{"compound": "MnFe3Co2", "space_group": "Cmmm", "system": "(100) surface, 7.9 Å film", "method": "PBEsol", "computed band gap [eV]": 0.00}
{"compound": "TiAu4", "space_group": "I4/m, #87", "system": "(101) surface plane, 10.1 Å slab", "method": "SOGGA", "computed band gap [eV]": 0.00}
{"compound": "La2Zn2AlIn", "space_group": "Cm, #8", "method": "HSE06", "computed band gap [eV]": 0.00}
{"compound": "RhCoAl2", "space_group": "Fm-3m, #225", "system": "(110) surface plane, 8.2 Å slab", "method": "r²SCAN", "computed band gap [eV]": 0.00}
{"compound": "AuCu3-type UIr3", "system": "(111) surface plane, 11.6 Å slab", "method": "HSEsol", "computed band gap [eV]": 0.00, "observed": "bulk UIr3 (AuCu3 type, Pm-3m): band gap = 0 eV (a metal, no gap)"}
{"compound": "La6AgAu3", "space_group": "Amm2, #38", "method": "r²SCAN", "computed band gap [eV]": 0.00}
{"compound": "Ti4BiSb3", "space_group": "R3, #146", "method": "HSE06", "computed band gap [eV]": 0.00}
{"compound": "GdFe2B2", "space_group": "I4/mmm, #139", "system": "(101) surface plane, 13.4 Å slab", "method": "HSEsol", "computed band gap [eV]": 0.00}
{"compound": "Li3LaAs2", "system": "(10-10) surface slab, approx. thickness 11 Å, Cu instead of the outermost Li", "method": "HSE06", "computed band gap [eV]": 0.71}
{"compound": "rhombohedral BaBiO3", "system": "(11-20) surface plane, 6.2 Å slab", "method": "HSEsol", "computed band gap [eV]": 2.01}
{"compound": "Sc5Si3", "space_group": "I4/mcm", "method": "rev-vdW-DF2", "computed band gap [eV]": 0.00, "observed": "Sc5Si3 (P63/mcm): band gap = 0 eV (metallic, no gap)"}
{"compound": "Zr2MnRh", "space_group": "P4/mmm", "system": "(110) surface, 4.5 Å film", "method": "HISS", "computed band gap [eV]": 0.00}
{"compound": "HfTaN2", "space_group": "P-3m1, #164", "system": "(10-10) surface plane, 5.2 Å slab", "method": "HSE12s", "computed band gap [eV]": 0.00}
{"compound": "Ti2N2S", "space_group": "Cmc21, #36", "method": "HSE06", "computed band gap [eV]": 2.14}
{"compound": "NbW4S10", "space_group": "Cm, #8", "method": "HSE12s", "computed band gap [eV]": 0.00}
{"compound": "ZrVTe4", "space_group": "P2/m, #10", "method": "HSE06+D3(BJ)", "computed band gap [eV]": 0.00}